crystal; space group; case; method; remark; result
UBC; Cmcm; (100) surface, 5.4 Å film; r²SCAN; -; density of electronic states g(E) within roughly 0.2 eV on either side of the Fermi level 1.237 states/eV per atom
half-Heusler HfRhAs; F-43m; (110) surface, 8.5 Å film; GAM; -; WF 3.8 eV
Hf4CoBi2; C2/c; Ru substituting for Co, 1 in 4; HSE06; -; density of electronic states g(E) within roughly 0.4 eV on either side of the Fermi level 0.491 states/eV per atom
Mo5Hf5Ge6; P321; Al atom occupying a Ge lattice site (Al_Ge) (next to 2 Ge, 5 Hf and 4 Mo), substituted fraction x = 1/12; HSE06; doubtful: it includes the strain energy of another functional's geometry; ΔE_sub 0.4 eV
FeSr2BaO5; -; (010) slab, ≈12-Å-thick layer, indices in the ordered crystal's lattice basis; PBEsol; -; largest single-site spin moment (m_max) 3.412 Bohr magnetons
Sn4PbS5; I4; (100) facet, slab thickness = 13.7 Å; HSE06; -; theoretical minimum vertical band gap 1.275 eV
Sn2AuPtSr; P4/nmm; -; HSE06; doubtful; density of electronic states g(E) within roughly 0.2 eV on either side of the Fermi level 0.304 states/eV per atom
ZnCoMn2; F-43m; -; PBEsol; doubtful; "second-order elastic constant C12 138.7 GPa; second-order elastic constant C44 128.8 GPa; largest single-site spin moment (m_max) 2.638 Bohr magnetons; VRH Poisson's ratio 0.300; longitudinal wave velocity of the polycrystalline aggregate 5.516 km/s; polycrystalline shear wave velocity 2.948 km/s"
KBr3; R-3m; Te atom occupying a Br lattice site (Te_Br) (2-fold site), substituted fraction x = 1/24; PBEsol; -; ΔE_sub 1.3 eV
LiTlCl4; C2/m; neutral Cl vacancy (next to 2 Li and 1 Tl), 36-atom cell; r2SCAN+D3(BJ); -; "average outward breathing displacement of the defect's nearest neighbours 0.254 Å; maximum atomic displacement in the host lattice 0.395 Å"
ZnPSeS2; C2/m; two-dimensional structure, 2L; r2SCAN+D3(BJ); -; EA 3.8 eV
Nb2MoW3Cr2N4; I4mm; -; r²SCAN; -; magnetic moment per atom 0.3 μ_B/atom